Computed values

DFT (r2SCAN) gives Mg6Te5Se (space group C2/m) a volume of 25.3 Å³/atom.